PW91 predicts that PbCdS2 (R3m) (at a pressure of 6 GPa) has a calculated lowest direct band-gap energy E_dir of 1.309 eV.